Mo<sub>3</sub>N<sub>2</sub> (R-3c, no. 167) / DFT-r2SCAN / absorption cross section per unit volume of a small sphere in water from 400 to 700 nm: 12 μm²/μm³ / absorption cross section per unit volume of a small sphere in water from 700 to 1350 nm: 4.1 μm²/μm³